an extra Rh atom in amorphous Na2Si2O5, charge 0, mean over cells' lowest sites; r2SCAN (remark: not checked against measurements; a learned potential made the glass); incorporation energy with respect to bulk Rh: 3.13 eV; solution energy (atomic Rh reference): -2.28 eV
dissociation of adsorbed Zn(Me-amd) into adsorbed Zn and adsorbed Me-amd on Co(0001), Me-amd: N,N'-dimethylacetamidinate; harmonic transition-state theory on optB88-vdW//rev-vdW-DF2 (remark: the same calculation in rev-vdW-DF2 missed its lab check on barriers; the saddle has no imaginary mode on a rigid slab); log10 of the forward rate coefficient in s⁻¹ at 200 °C: 10.5; log10 of the forward rate coefficient in s⁻¹ at 300 °C: 10.6; log10 of the forward rate coefficient in s⁻¹ at 400 °C: 10.7; 300 °C reverse rate constant per site at unit coverages, log10(k/s⁻¹): 6.9
thermal ALD of Rh on Rh(111) from Rh(MeCp)(chd), then (CH3)3CNH2, doses: 10 Pa for 2 s then 100 Pa for 10 s, with 5 s purges, chd: 1,3-cyclohexadiene; a mean-field microkinetic model on RPBE//rev-vdW-DF2 (worse than guessing on published processes) (remark: this model missed its lab check; the model has no sink for the precursor's carbon, so any that stays limits growth; no growth of Rh, with solid C favoured; that may be false, as this functional puts deposition too far uphill); net Rh growth per cycle at 300 °C: 0.00 atoms/nm²
fluorite CaF₂, Ge hopping between interstitial positions, path: the lowest for long-range travel, charge +2; HSE06 (remark: depends on the cell's size; not checked against measurements); activation energy for migration: 1.91 eV; activation volume for migration (positive when the barrier increases with pressure): 18.2 Å3; strain derivative of the migration barrier for biaxial strain in the (001) plane (tensile positive), minimum over orientations: -178 meV/%; maximum ∂Em/∂ε_biax over orientations, (001) plane, tensile strain positive: -104 meV/%; smallest signed change in migration barrier per unit tensile strain over all orientations, uniaxial stress along [110]: -111 meV/%; maximum strain derivative of the migration barrier over orientations, uniaxial stress along [110] (tensile strain positive): 57 meV/%